Calculated properties

At the r2SCAN+rVV10 level, a C atom (bonded to 2 F and C, and to Ta of the surface; C-F 1.37 to 1.47 Å, C-C 1.51 Å, C-surface Ta 2.28 Å) of intact adsorbed hexafluorobutadiene on bare cubic TaN(100), distorted (coverage 0.65 per nm²) (remark: the thin slab distorts; the surface is metastable, as it has a lower form; at best metastable, as a reacted form is lower) shows a height along the surface normal, measured from the adsorbate-free slab's topmost heavy atom of 1.5 Å.

According to r2SCAN+rVV10, a Cl atom (bonded to B; Cl-B 1.80 Å) of intact adsorbed BCl3 on clean GaAs(110) (surface concentration Γ = 0.74 nm⁻²) has a height along the surface normal, measured from the adsorbate-free slab's topmost heavy atom of 2.9 Å.

According to r2SCAN+rVV10, a C atom (in C5CrO5; bonded to O and Cr; C-O 1.15 Å, C-Cr 1.83 Å) of the adsorbed product of the step Cr(CO)6 → Cr(CO)5* + CO on hydroxylated α-cristobalite SiO2(101) (single silanols, 4.9 OH/nm²) (surface concentration Γ = 0.61 nm⁻²) (remark: the product may have lower forms) has a height along the surface normal, measured from the adsorbate-free slab's topmost heavy atom of 3.4 Å.

According to r2SCAN+rVV10, a W atom (bonded to 5 Cl, and to 2 Si and 2 Ni of the surface) of intact adsorbed WCl5 on pristine (010) facet of Pnma NiSi (smallest lattice constant b) (surface concentration Γ = 0.89 nm⁻²) (remark: the thin slab distorts; the surface is metastable, as it has a lower form; at best metastable, as a reacted form is lower) has a height along the surface normal, measured from the adsorbate-free slab's topmost heavy atom of 1.9 Å.

At the r2SCAN+rVV10 level, an Al atom (in C3H7AlO; bonded to O, and to 3 O of the surface) of the adsorbed product of the step O-H* + O-AlMe(OiPr)* → (O)2Al(OiPr)* + CH4 (earlier: AlMe2(OiPr) monomer binds at O-H and loses Me as CH4) on hydroxyl-terminated α-Al2O3(0001) at a bridging OH coverage of 15.3 nm⁻² (surface concentration Γ = 0.73 nm⁻²) (remark: the product may have lower forms) shows a height along the surface normal, measured from the adsorbate-free slab's topmost heavy atom of 0.7 Å.

According to r2SCAN+rVV10, an F atom (in F5Mo; bonded to Mo; F-Mo 1.86 Å) of reacted MoF6 (split into F5Mo (on O and Y) and F (on Y)) on C-type (bixbyite) Y2O3(111) without adsorbates (surface concentration Γ = 0.52 nm⁻²) (remark: other products may be lower) has a height along the surface normal, measured from the adsorbate-free slab's topmost heavy atom of 3.8 Å.